DFT results

rocksaline MgMoN2, biaxially strained by +4.5% in the (10-10) plane, cell otherwise fixed; rev-vdW-DF2; theoretical VBM–CBM gap: 0.68 eV
YNb2Al4 (I4/mmm); MACE-MPA-0 (machine-learned potential); stiffness matrix element C44: 59.73 GPa; ν (Hill average): 0.256; longitudinal sound velocity vl (polycrystalline): 6.407 km s⁻¹; transverse wave speed cT in a polycrystalline solid: 3.667 km s⁻¹; elastic Debye temperature θD: 457.7 K
AlCuLiSc (F-43m, no. 216); rev-vdW-DF2; ν (Hill average): 0.192; longitudinal sound velocity vl (polycrystalline): 6.449 km s⁻¹; transverse wave speed cT in a polycrystalline solid: 3.983 km s⁻¹; elastic Debye temperature θD: 528.5 K
C2InSnY6 (Fm-3m, no. 225); DFT (r2SCAN); theoretical VBM–CBM gap: 0.00 eV
Ca2Pt3Rh (R-3m, no. 166), shear strain of +4.5% between the [1-100] and [0001] directions; DFT (PBEsol) (remark: without LO-TO splitting); top zone-centre optical mode: 249 cm-1
Br5Cs2MoO (I4mm, no. 107); DD-PBE0; theoretical VBM–CBM gap: 3.84 eV
AlGa2PSb2 (P3m1, no. 156), (10-10)-plane biaxial strain: +1%; SCAN; average DOS within approximately ±0.2 eV of the Fermi level: 0.035 states/eV per atom
AuPdSnZr (F-43m, no. 216); DFT (PBEsol); average DOS within approximately ±0.2 eV of the Fermi level: 0.401 states/eV per atom; Fermi-surface average of vF: 6.147 10⁵ m/s; stiffness matrix element C11: 139.5 GPa; stiffness matrix element C12: 148.4 GPa; stiffness matrix element C44: 53.77 GPa
chalcopyrite InLiTe2, (110)-plane biaxial strain: +2.4%; B1WC; theoretical minimum direct band gap: 2.095 eV; vs measured: unstrained InLiTe2 (chalcopyrite, I-42d): band gap = 1.46 eV
MoW3 (Immm), -2% biaxial strain in the (010) plane; HSEsol; average DOS within approximately ±0.2 eV of the Fermi level: 0.349 states/eV per atom; Fermi-surface average of vF: 8.950 10⁵ m/s; E_strain: 24.37 meV per atom; average in-plane stress (tensile positive): -13.23 GPa
InGaAl2O6 (R-3), +0.5% uniaxial strain along [0001]; HISS; theoretical minimum direct band gap: 6.285 eV
InSm2Zn (P4/mmm, no. 123); PBEsol+SOC; average DOS within approximately ±0.2 eV of the Fermi level: 4.486 states/eV per atom; largest single-site spin moment (m_max): 5.472 Bohr magnetons; max. abs. orbital moment on a single atom: 1.716 Bohr magnetons